Simulation summary

Task: estimate the r2SCAN+rVV10 result for Pd_In in zincblende InSb (F-43m) (remark: this charge state isn't settled).
Answer: distance from the Pd atom to its nearest neighbour, Sb (charge -2) 2.58 Å and displacement of the Pd atom from the lattice site (charge -2) 0.05 Å